DFT results

Compound & Space group & System & Theory & Remark & Result \\
\hline
monoclinic HfO$_2$ & P2$_1$/c & pair made of copper in an interstitial position and substitutional sulfur on the oxygen site, ground-state configuration in each charge state & r²SCAN & the supercell may bias an open shell's anisotropy; not checked against measurements & slope of the formation energy with tensile biaxial strain in the (001) plane (charge +2, Fermi level at the valence band top) -337 meV/%; slope of the formation energy with tensile strain under uniaxial stress along [100] (charge +2, Fermi level at the valence band top) -42 meV/% \\
θ-Al2O3 & C2/m & Hf on Al's site next to Si on Al's site, in its lowest form at each charge & DD-r2SCAN & the supercell may bias an open shell's anisotropy; not checked against measurements & slope of the formation energy with tensile biaxial strain in the (001) plane (charge -1, Fermi level at the valence band top) -141 meV/%; slope of the formation energy with tensile strain under uniaxial stress along [100] (charge -1, Fermi level at the valence band top) 24 meV/% \\